Calculated properties

[transition-state theory on optB88-vdW//r2SCAN+rVV10] a-HfO2 with an OH site density of 6.7 sites/nm², reaction [C6H6N]* + HfCpCl3 → Cl* + [C6H6N]Hf(C5H5)Cl2 (HfCpCl3 = trichloro(cyclopentadienyl)hafnium) at a full inhibitor layer of aniline (bound by aniline + OH* → C6H6N* + H2O; 4.2 per nm²), 10 Pa gas pressure, 1.19 nm² cell (remark: not checked against measurements; one patch of a glass that a learned potential made; with estimated vibrations): Arrhenius activation energy referenced to the adsorbed state at 250 °C = 1.32 eV, log10(k/s⁻¹) from the adsorbed state at 250 °C = -1.6, log10 of the back-reaction rate constant in s⁻¹ at 250 °C = -1.2, Arrhenius activation energy of the gaseous product's desorption step, 250 °C = 0.99 eV, log10 of the first-order rate constant for desorption of the gaseous product in s⁻¹ at 250 °C = 10.6, base-10 logarithm of the reactive sticking coefficient, 250 °C = -13.2
[transition-state theory on HSE06-D3(BJ)//r2SCAN+rVV10] amorphous Al2O3 with adsorbed O-Ru(C6H6)(chd·H)* (OH density 7.2 per nm²) from the addition of Ru(C6H6)(chd) to O-H* with no gas-phase byproduct, reaction Ru(C6H6)(chd·H)* + H2 → RuH(C6H6)* + chd·H2, 10 Pa gas pressure, 1.11 nm² cell (remark: not checked against measurements; a higher saddle may lie on the way; a lower path may exist; one patch of a glass that a learned potential made; the slab has a lower form): lg(r_net / s⁻¹) per site, competing pathways excluded, T = 150 °C = -7.6, lg(r_net / s⁻¹) per site, competing pathways excluded, T = 250 °C = -4.6, lg(r_net / s⁻¹) per site, competing pathways excluded, T = 350 °C = -2.8, lg(r_net / s⁻¹) per site, competing pathways excluded, T = 450 °C = -1.7
[optB88-vdW//r2SCAN+rVV10] a-MoO3 surface (4.1 OH nm⁻²) representing the native oxide of molybdenum, reaction Ru(tmm)(CO)3 → Ru(tmm)(CO)2* + CO (Ru(tmm)(CO)3 = tricarbonyl(trimethylenemethane)ruthenium) at a full inhibitor layer of acetic acid (bound by AcOH + OH* → C2H3O2* + H2O; 4.1 per nm²), less one molecule per cell,, 1.46 nm² periodic slab model (remark: not checked against measurements; a structure isn't fully relaxed; from a constrained structure, not a true saddle; one patch of a glass that a learned potential made; the reference layer relaxed to a lower form): change in transition-state energy on inhibition, inhibited minus uninhibited, most favourable site on each surface = 0.50 eV
[transition-state theory on r2SCAN+rVV10] clean TiN(100), GaCl3 adsorbed on a full inhibitor layer of aniline (bound by aniline → C6H6N* + ½ H2; 4.5 per nm²), 1.78 nm² periodic slab model (remark: not checked against measurements; its electronic state is in doubt; with estimated vibrations): Arrhenius activation energy of molecular desorption at 250 °C = 0.90 eV, log10 of the pre-exponential for desorption of the adsorbed molecule without reaction, in s⁻¹, at 250 °C = 17.5, log10 k_des (k_des in s⁻¹) for desorption of the intact molecule at 150 °C = 6.7, log10 k_des (k_des in s⁻¹) for desorption of the intact molecule at 250 °C = 8.8, log10 k_des (k_des in s⁻¹) for desorption of the intact molecule at 350 °C = 10.2
[transition-state theory on optB88-vdW//r2SCAN+rVV10] wurtzite-type CoO(0001) surface with a bridging OH coverage of 5.7 nm⁻² (model of the native oxide of Co), tricarbonyl(trimethylenemethane)ruthenium adsorbed on a full inhibitor layer of (dimethylamino)trimethylsilane (bound by SiMe3(NMe2) + H* → SiC3H9* + C2H7N; 2.8 per nm²), 1.40 nm² periodic slab model (remark: not checked against measurements; this method nearly closes the oxide's gap; with estimated vibrations): log10 k_des (k_des in s⁻¹) for desorption of the intact molecule at 150 °C = 12.9
[transition-state theory on optB88-vdW//r2SCAN+rVV10] pristine W(110), (cyclopentadienyl)tris(dimethylamido)hafnium adsorbed on a full inhibitor layer of butanethiol (bound by BuSH → C4H9S* + ½ H2; 6.1 per nm²), less one molecule per cell,, 1.48 nm² periodic slab model (remark: not checked against measurements; the reference layer relaxed to a lower form; with estimated vibrations): log10 k_des (k_des in s⁻¹) for desorption of the intact molecule at 150 °C = 10.5, log10 k_des (k_des in s⁻¹) for desorption of the intact molecule at 250 °C = 12.1
[transition-state theory on rev-vdW-DF2//r2SCAN+rVV10] pristine Ru(0001), RuO4 adsorbed on a full inhibitor layer of benzenethiol (bound by PhSH → C6H5S* + ½ H2; 1.9 per nm²), 10 Pa gas pressure, 1.57 nm² cell (remark: not checked against measurements; with estimated vibrations): log10 of the equilibrium fractional coverage by the intact molecule at 250 °C, ignoring reactions = 0.0
[transition-state theory on r2SCAN+rVV10] a-SiO2 with an OH site density of 4.1 sites/nm², reaction RuCpEt(CO)2 → Ru(C5H5)Et(CO)* + CO (RuCpEt(CO)2 = dicarbonyl(cyclopentadienyl)(ethyl)ruthenium) at a full inhibitor layer of bis(dimethylamino)dimethylsilane (bound by SiMe2(NMe2)2 + H* → SiC4H12N* + C2H7N; 2.1 per nm²), less one molecule per cell,, 10 Pa gas pressure, 1.45 nm² cell (remark: not checked against measurements; from a constrained structure, not a true saddle; one patch of a glass that a learned potential made; the reference layer relaxed to a lower form; the slab has a lower form; with estimated vibrations): lg(A/s⁻¹) for the forward reaction of the adsorbed reactant, T = 250 °C = 13.1, log10(k/s⁻¹) from the adsorbed state at 250 °C = -12.0
[transition-state theory on optB88-vdW//r2SCAN+rVV10] clean TiC(100), reaction Hf(NMe2)4 → Hf(NMe2)3* + NMe2* (Hf(NMe2)4 = tetrakis(dimethylamido)hafnium), 10 Pa gas pressure, 1.21 nm² cell (remark: r2SCAN+rVV10 missed its lab check on sticking probabilities; crowded by its periodic images; the product can fall back, so it assumes a further step that takes 1 s): lg(r_net / s⁻¹) per site, competing pathways excluded, T = 150 °C = -4.6, lg(r_net / s⁻¹) per site, competing pathways excluded, T = 250 °C = -3.7, lg(r_net / s⁻¹) per site, competing pathways excluded, T = 350 °C = -3.4, lg(r_net / s⁻¹) per site, competing pathways excluded, T = 450 °C = -5.4
[r2SCAN+rVV10] pristine NiSi(010) in the Pnma setting, where b is the smallest lattice parameter, reaction [C4H9S]* + Hf(NMe2)4 → NMe2* + [C4H9S]Hf(NMe2)3 (Hf(NMe2)4 = tetrakis(dimethylamido)hafnium) at a full inhibitor layer of butanethiol (bound by BuSH → C4H9S* + H*; 4.4 per nm²), less one molecule per cell,, 1.13 nm² periodic slab model (remark: not checked against measurements; other bonds change too; the reference layer relaxed to a lower form; the slab has a lower form): final-state energy with products adsorbed, relative to reactants at infinite separation = -0.90 eV, reaction energy from the separated reactants to the separated products = 0.20 eV
[transition-state theory on rev-vdW-DF2//r2SCAN+rVV10] amorphous Ta2O5 with 4.7 OH/nm², functionalized by O-H* + MoOCl4 → O-MoOCl3* + HCl, reaction MoOCl3* + H2 → MoHOCl2* + HCl, 10 Pa gas pressure, 1.27 nm² cell (remark: not checked against measurements; a lower path may exist; one patch of a glass that a learned potential made; the precursor's own reaction is doubtful; the slab has a lower form): lg(r_net / s⁻¹) per site, competing pathways excluded, T = 150 °C = -9.1, lg(r_net / s⁻¹) per site, competing pathways excluded, T = 250 °C = -6.9, lg(r_net / s⁻¹) per site, competing pathways excluded, T = 350 °C = -5.4, lg(r_net / s⁻¹) per site, competing pathways excluded, T = 450 °C = -4.3
[transition-state theory on r2SCAN+rVV10] disordered RuO2 layer on Ru(0001), with 3.8 OH per nm² (a model of ruthenium's native oxide), carrying the product of O-H* + MoO2Br2 → O-MoO2Br* + HBr, reaction MoO2Br* + H2 → MoHO2* + HBr, 1.57 nm² cell, gas at 10 Pa (remark: not checked against measurements; one patch of a glass that a learned potential made): log10 of the first-order rate constant for desorption of the gaseous product in s⁻¹ at 250 °C = 12.1, base-10 logarithm of the reactive sticking coefficient, 250 °C = -15.9
[optB88-vdW//r2SCAN+rVV10] bare cubic TaN(100), distorted, reaction Ru(C6H6)(chd) → C12H13Ru* + H* (by C-H scission, on the surface's metal atoms; Ru(C6H6)(chd) = (benzene)(1,3-cyclohexadiene)ruthenium), 1.54 nm² cell (remark: r2SCAN+rVV10 missed its lab check on barriers; a higher saddle may lie on the way; a lower path may exist; a structure isn't fully relaxed; crowded by its periodic images; its electronic state is in doubt; the adsorbed molecule has a nearly broken bond; the ideal slab's distortion is peculiar to this cell): activation barrier from the adsorbed state = 1.48 eV
[r2SCAN+rVV10] β-Si3N4(0001) with a mixed termination of Si-H at 6.0 nm⁻² and NH at 6.0 nm⁻², MoF6 adsorbed, 1.50 nm² periodic slab model (remark: includes a rearrangement of the surface; the adsorbed molecule has a nearly broken bond): d_min(F_molecule–Si_surface) = 1.62 Å, d_min(F_molecule–H_surface) = 1.70 Å, maximum Mo-F bond elongation upon adsorption = 25 %, Bader charge of the adsorbate = -1.81 e
[transition-state theory on rev-vdW-DF2//r2SCAN+rVV10] a-WO3 surface (4.1 OH nm⁻²) representing the native oxide of tungsten, reaction C5H13O2Si* + H2O → C5H14O3Si + H* at a full inhibitor layer of trimethoxy(propyl)silane (bound by Si(nPr)(OMe)3 + H* → SiC5H13O2* + CH4O; 2.0 per nm²), 10 Pa gas pressure, 1.46 nm² cell (remark: r2SCAN+rVV10 missed its lab check on layers' densities and losses; one patch of a glass that a learned potential made): Arrhenius activation energy referenced to the adsorbed state at 250 °C = 0.91 eV, log10(k/s⁻¹) from the adsorbed state at 250 °C = 1.8, log10 of the back-reaction rate constant in s⁻¹ at 250 °C = 2.6, Arrhenius activation energy of the gaseous product's desorption step, 250 °C = 0.96 eV, log10 of the first-order rate constant for desorption of the gaseous product in s⁻¹ at 250 °C = 10.2, base-10 logarithm of the reactive sticking coefficient, 250 °C = -11.3
[transition-state theory on r2SCAN+rVV10] pristine Pt(111), reaction C4H7O* → C4H6O + H* at a full inhibitor layer of butanal (bound by butanal → C4H7O* + ½ H2; 5.4 per nm²), 1.67 nm² periodic slab model (remark: this method missed its lab check on layers' densities and losses; other bonds change too; the reference surface relaxed to a lower form): Arrhenius activation energy of the gaseous product's desorption step, 250 °C = 1.82 eV, log10 of the prefactor of desorption of the gaseous product in s⁻¹ at 250 °C = 19.6, log10 of the first-order rate constant for desorption of the gaseous product in s⁻¹ at 250 °C = 2.0
[RPBE//r2SCAN+rVV10] bare Cu(111), reaction C3H4F3S* → C3H4F3* + S* at a full inhibitor layer of CF3C2H4SH (bound by CF3C2H4SH → C3H4SF3* + ½ H2; 6.1 per nm²), 1.48 nm² cell (remark: r2SCAN+rVV10 missed its lab check on layers' densities and losses; the products may lie far above their lowest places): reaction energy excluding product desorption = 1.43 eV
[transition-state theory on HSE06-D3(BJ)//r2SCAN+rVV10] Si0.5Ge0.5(100)(2×1) at 1 ML H coverage (one H on each dimer atom), reaction Ge-H* + Ru(dmbd)(CO)3 → Ge-Ru(CO)3(dmbd·H)* (Ru(dmbd)(CO)3 = tricarbonyl(2,3-dimethylbutadiene)ruthenium), 10 Pa gas pressure, 1.22 nm² cell (remark: r2SCAN+rVV10 missed its lab check on sticking probabilities; one random arrangement of the alloy; the product can fall back, so it assumes a further step that takes 1 s; the saddle may be that of another motion): lg(r_net / s⁻¹) per site, competing pathways excluded, T = 150 °C = -10.2, lg(r_net / s⁻¹) per site, competing pathways excluded, T = 250 °C = -8.7, lg(r_net / s⁻¹) per site, competing pathways excluded, T = 350 °C = -9.1, lg(r_net / s⁻¹) per site, competing pathways excluded, T = 450 °C = -9.7
[optB88-vdW//r2SCAN+rVV10] Si(100)-(2×1), with one NH2 and one H on each dimer, and every NH2 on the same side of the row, reaction MoOCl4 → MoCl4* + O*, 1.18 nm² cell (remark: r2SCAN+rVV10 missed its lab check on barriers): ΔETS (vs. separated reactants) = -0.57 eV
[transition-state theory on optB88-vdW//r2SCAN+rVV10] bare W2N(001) with the tetragonal β-Mo2N structure, reaction MoO2Cl2 → MoO2Cl* + Cl* at a full inhibitor layer of (dimethylamino)trimethylsilane (bound by SiMe3(NMe2) → SiC5H14N* + ½ H2; 2.0 per nm²), 10 Pa gas pressure, 1.46 nm² cell (remark: not checked against measurements; from a constrained structure, not a true saddle; its electronic state is in doubt; the product can fall back, so it assumes a further step that takes 1 s; the slab has a lower form; with estimated vibrations): lg(r_net / s⁻¹) per site, competing pathways excluded, T = 250 °C = -0.8, lg(r_net / s⁻¹) per site, competing pathways excluded, T = 400 °C = -0.5, lg(r_net / s⁻¹) per site, competing pathways excluded, T = 550 °C = -0.2
[transition-state theory on rev-vdW-DF2//r2SCAN+rVV10] (110)-oriented Mo with a (2×1) superstructure of O in threefold hollows (one O per two surface Mo atoms), reaction MoCl5 → MoCl4* + Cl* at a full inhibitor layer of (dimethylamino)trimethylsilane (bound by SiMe3(NMe2) → SiC3H9* + C2H6N*; 1.1 per nm²), less one molecule per cell,, 10 Pa gas pressure, 1.82 nm² cell (remark: not checked against measurements; an upper limit; other bonds change too; with estimated vibrations): lg(r_net / s⁻¹) per site, competing pathways excluded, T = 250 °C = 4.1, lg(r_net / s⁻¹) per site, competing pathways excluded, T = 400 °C = 4.1, lg(r_net / s⁻¹) per site, competing pathways excluded, T = 550 °C = 4.0